N at the Σ7 (0001) twist boundary in hexagonal close-packed Ru (one solute atom per 1.33 nm²) was studied in RPBE (remark: only its sign in r2SCAN was checked against measurements), where its Rice-Wang change in the work of separation per solute atom (negative if embrittling) (solute at its most stable site on either fracture surface) equals -1.64 eV. The reaction O-H* + Ru(dmpd)2 → O-Ru(dmpd)* + Hdmpd (Ru(dmpd)2 = bis(2,4-dimethylpentadienyl)ruthenium) at a full inhibitor layer of (dimethylamino)trimethylsilane (bound by SiMe3(NMe2) + H* → SiC3H9* + C2H7N; 2.8 per nm²) on amorphous SiO2 surface bearing 4.1 OH groups per nm² (1.45 nm² cell) was studied in optB88-vdW//r²SCAN+rVV10 (remark: not checked against measurements; from a constrained structure, not a true saddle; one patch of a glass that a learned potential made; the slab has a lower form), where its transition-state energy (relative to the separated reactants) equals 2.37 eV, its activation barrier (from the adsorbed state) equals 3.22 eV and its shift of the transition-state energy by the inhibitor (inhibited less uninhibited surface, each at its best site) equals 2.64 eV. The reaction Ru(EtCp)* + H2 → RuH* + EtCpH on AlN(0001), with NH2 on three in four of the top Al atoms and NH3 on the rest, carrying the product of N-H* + Ru(EtCp)2 → N-Ru(EtCp)* + EtCpH (1.00 nm² cell, gas at 10 Pa) was studied in transition-state theory on r²SCAN+rVV10 (remark: not checked against measurements; a structure isn't fully relaxed; the polar slab has an unscreened field; the precursor's own reaction is doubtful; the reference surface relaxed to a lower form), where its Arrhenius activation energy of desorption of the gaseous product (250 °C) equals 2.49 eV, its log10 of the prefactor of desorption of the gaseous product in s⁻¹ (250 °C) equals 18.9 and its log10 of the rate constant of desorption of the gaseous product in s⁻¹ (250 °C) equals -5.0. Ru2Al3 (I4/mmm) (Os2Al3-type structure) was studied in PBEsol, where its lattice constant a equals 3.075 Å and its lattice constant c equals 14.252 Å. An inhibitor layer of (diethylamino)trimethylsilane (bound by SiMe3(NEt2) + H* → SiC3H9* + C4H11N) on amorphous Al2O3 with 7.2 OH per nm² (1.11 nm² cell) was studied in ωB97M-V//r²SCAN+rVV10 (remark: r2SCAN+rVV10 missed its lab check on layers' densities and losses; one patch of a glass that a learned potential made; the slab has a lower form; this layer may not form), where its saturation coverage (until sites run out or further molecules gain over 0.5 eV less than the first) equals 2.7 molecules per nm². Within PBEsol, a substitutional Si impurity at the Al site in theta-copper dialuminide (remark: not checked against measurements) is found to have a lowest principal value of the elastic dipole (positive if it expands the crystal) of -2.7 eV, a middle principal value of the elastic dipole (positive if it expands the crystal) of -1.9 eV and a highest principal value of the elastic dipole (positive if it expands the crystal) of 0.2 eV. P in place of one Ti atom 2.2 Å below the Ti(0001) surface was studied in BEEF-vdW on rescaled rev-vdW-DF2 geometries (remark: the same calculation in rev-vdW-DF2 missed its lab check on pure metals; magnetic, but relaxed without spin; run without spin, though it may be magnetic), where its substitution energy (P taken from gaseous PH3 minus 3/2 H2, Ti returned to solid Ti) equals -1.88 eV and its segregation energy (from the like site 4.5 Å deep, negative if this site is favored) equals 0.18 eV. A freestanding 1.33-nm-diameter nanowire oriented along the [110] direction of Ta (tantalum) (Im-3m) (36 atoms per repeat, 300 K, current along the wire) was studied in r2SCAN (remark: not checked against measurements; magnetic here, unlike the bulk, perhaps spuriously; functionals differ widely on its moments; the k-mesh may miscount a channel), where its ballistic conductance (Fermi level shifted by -0.2 eV) equals 10.6 G₀, its ballistic conductance (Fermi level shifted by -0.1 eV) equals 9.85 G₀, its ballistic conductance (Fermi level shifted by +0.1 eV) equals 12.0 G₀ and its ballistic conductance (Fermi level shifted by +0.2 eV) equals 11.9 G₀. The reaction 1/2 H2(g) → H(surface) on initially clean TiN(100) after adsorption of 16.8 H atoms per nm² (0.71 nm² cell) was studied in rev-vdW-DF2//r²SCAN+rVV10 (remark: not checked against measurements; a rebuilt layer, which a real surface needn't reach), where its mean reaction energy (from zero up to this coverage) equals 0.05 eV and its mean reaction energy (from 11.2 per nm² up to this coverage) equals -0.01 eV. An O atom (neighbours Zn at 1.89 Å (which has 4 O), Zn at 1.94 Å (4 O), Zn at 2.12 Å (5 O), In at 2.14 Å (5 O)) in amorphous phase of InGaZnO4 (270 K/ps quench) (defect-free, quenched sample 4, 1 eV broadening, energy scale calibrated to ZnO's measured peak) was studied in r²SCAN with a full core hole (remark: such values missed their lab check; a learned potential made the glass), where its onset of the O K-edge absorption (where the cross-section reaches 0.25 Mb) equals 531.72 eV, its centroid of the O K-edge absorption (over 528 to 548 eV) equals 538.68 eV, its peak energy of the O K-edge absorption (1st of 2 peaks) equals 533.9 eV and its peak energy of the O K-edge absorption (2nd of 2 peaks) equals 538.6 eV. the gas-phase dissociative electron attachment e⁻ + ZrEtCl3 → ZrCl3 + C2H5⁻ was studied in ωB97M-V//ωB97X-D3(BJ) (remark: not checked against measurements), where its thermochemical threshold energy at 0 K equals 3.04 eV. Within r²SCAN with a full core hole, an O atom (neighbours Ga at 1.91 Å (which has 4 O), Ga at 1.95 Å (4 O), Zn at 2.01 Å (4 O), In at 2.29 Å (5 O); 2.62 Å from the defect) at an O vacancy (charge 0; the missing O was bonded to 2 In, 1 Ga and 1 Zn; nearest metals In at 1.4 Å, Ga at 1.6 Å, In at 2.5 Å, Zn at 2.6 Å and Ga at 3.7 Å) in In-Ga-Zn oxide (amorphous, 1:3:2 metal atomic ratio) (1 eV broadening, energy scale calibrated to ZnO's measured peak) (remark: such values missed their lab check; a learned potential made the glass) is found to have an onset of the O K-edge absorption (where the cross-section reaches 0.25 Mb) of 532.49 eV, a centroid of the O K-edge absorption (over 528 to 548 eV) of 538.63 eV, a peak energy of the O K-edge absorption (1st of 2 peaks) of 534.8 eV and a peak energy of the O K-edge absorption (2nd of 2 peaks) of 537.4 eV. Within PBEsol, Rh self-diffusion along the coincidence interface of Rh(111) with Si-terminated 3C-SiC(111) (matched at 4:3 surface cells, rotated by 30°, SiC strained by 0.7% and 0.7%) (remark: the same calculation in r2SCAN missed its lab check; an idealized interface; may depend on the cell's width) is found to have a formation energy of the Rh vacancy of 1.68 eV. Within RPBE//rev-vdW-DF2, CH3O* → CH3* + O* on Al/Ni-terminated NiAl(110) (remark: not checked against measurements) is found to have a reaction energy (each species adsorbed separately) of -0.08 eV. A Zn atom (neighbours O at 1.93, 1.98 and 2.02 Å; nearest metal Zn at 2.93 Å; 1.89 Å from the defect) with the most spin in its sphere at an O vacancy (charge +1; the missing O was bonded to 4 Zn; nearest metals Zn at 1.9 Å, Zn at 1.9 Å, Zn at 2.7 Å, Zn at 2.7 Å and Zn at 3.4 Å) in In-Ga-Zn oxide (amorphous, 1:1:4 metal atomic ratio) was studied in r2SCAN (remark: not checked against measurements; a learned potential made the glass; it may ionize in a larger cell; the isotropic part lacks core polarization; this form is never the stable one in HSE06), where its isotropic ⁶⁷Zn hyperfine coupling equals 383 MHz, its principal ⁶⁷Zn hyperfine value (smallest in size) equals 372 MHz, its principal ⁶⁷Zn hyperfine value (middle in size) equals 373 MHz and its principal ⁶⁷Zn hyperfine value (largest in size) equals 403 MHz. Within ωB97M-V/SMD//B3LYP-D4, the transition state in the aqueous oxidation of the Si-Si bond of SiH2(SiH3)-SiH3 (a cluster model of silicon) by Cl2 (3 further explicit waters, etchant at 1 mol/L, one-step oxidation; at this point: Si-O forms, Si-Cl forms, Si-Si breaks, Cl-Cl breaks and 2 H transfers) is found to have a Si-Si Wiberg bond order (bond to the leaving group) of 0.75, an intrinsic atomic orbital charge on the central Si of 0.31 e, an intrinsic atomic orbital charge on the leaving Si of 0.35 e and a Si-O Wiberg bond order (forming bond) of 0.08. Within r2SCAN, a substitutional As impurity at the N site neighboring a substitutional O impurity at the N site in GaN (gallium nitride) (charge +1, atom: Ga with 2 N at 1.91 Å, 1 O at 2.02 Å and 1 As at 2.25 Å, 2.0 Å from the defect) is found to have a Bader charge of Ga (ground state) of 1.44 e and a change in the Bader charge of Ga (from the perfect crystal) of -0.17 e. A Ti interstitial defect in 4H-silicon carbide (P6_3mc) (in the lowest form on its migration path) was studied in HSE06 (remark: the supercell may bias an open shell's anisotropy; not checked against measurements), where its lowest principal value of the elastic dipole (positive if it expands the crystal) (charge +2, Fermi level at the valence band top) equals 8.2 eV, its middle principal value of the elastic dipole (positive if it expands the crystal) (charge +2, Fermi level at the valence band top) equals 22.6 eV and its highest principal value of the elastic dipole (positive if it expands the crystal) (charge +2, Fermi level at the valence band top) equals 22.6 eV. Within r²SCAN-D4//ωB97X-D3(BJ), the gas-phase EI fragmentation RhCl2Br + e⁻ → [RhCl2]⁺ + Br + 2e⁻ (remark: not checked against measurements; a ground state's spin is unsure) is found to have a thermochemical threshold energy at 0 K of 11.57 eV. Within r²SCAN with half a core hole, an O atom (neighbours Ga at 1.92 Å (which has 4 O), Zn at 2.16 Å (4 O), In at 2.20 Å (5 O), In at 2.25 Å (5 O)) in amorphous In-Ga-Zn oxide (In:Ga:Zn = 5:1:6) (defect-free, quenched sample 2, 1 eV broadening, energy scale calibrated to ZnO's measured peak) (remark: such values missed their lab check; a learned potential made the glass) is found to have an onset of the O K-edge absorption (where the cross-section reaches 0.25 Mb) of 532.13 eV, a centroid of the O K-edge absorption (over 528 to 548 eV) of 538.11 eV, a peak energy of the O K-edge absorption (1st of 2 peaks) of 534.3 eV and a peak energy of the O K-edge absorption (2nd of 2 peaks) of 537.5 eV. Within LAK on r²SCAN geometries, a Zn atom (bonded to 4 O at 1.94 to 2.09 Å) in In-Ga-Zn oxide (amorphous, 1:1:2 metal atomic ratio) (defect-free, quenched sample 6) (remark: such values missed their lab check; a learned potential made the glass; the sign means little, as η is near 1) is found to have a quadrupole coupling C_Q of ⁶⁷Zn of -9.3 MHz. Within DD-r²SCAN, a missing Ga atom in GaAs (gallium arsenide) (net spin 1 μB at charge -2 and 0 μB at charge -3) (remark: such values missed their lab check) is found to have a vertical emission energy if radiative (electron capture at charge -2) of 0.36 eV and a vertical photoionization energy (hole release from charge -2) of 0.99 eV. A substitutional Ti impurity at the Si site in beta-silicon nitride (in its lowest form at each charge) was studied in HSE06 (remark: the supercell may bias an open shell's anisotropy; not checked against measurements), where its slope of the formation energy with tensile biaxial strain in the (001) plane (charge -2, Fermi level at the valence band top) equals -221 meV/%, its slope of the formation energy with tensile strain under uniaxial stress along [100] (charge -2, Fermi level at the valence band top, minimum over orientations) equals -162 meV/% and its slope of the formation energy with tensile strain under uniaxial stress along [100] (charge -2, Fermi level at the valence band top, maximum over orientations) equals -1 meV/%. Within transition-state theory on rev-vdW-DF2//r²SCAN+rVV10, the reaction Mo(CO)6 → Mo(CO)5* + CO* at a full inhibitor layer of benzotriazole (bound by benzotriazole → C6H5N3*; 2.0 per nm²) on bare tungsten(110) (1.48 nm² cell, gas at 10 Pa) (remark: not checked against measurements; from a constrained structure, not a true saddle; the product can fall back, so it assumes a further step that takes 1 s; with estimated vibrations) is found to have a log10 of the net rate per site in s⁻¹, ignoring competing reactions (150 °C) of 3.9, a log10 of the net rate per site in s⁻¹, ignoring competing reactions (250 °C) of 0.4 and a log10 of the net rate per site in s⁻¹, ignoring competing reactions (350 °C) of -2.1.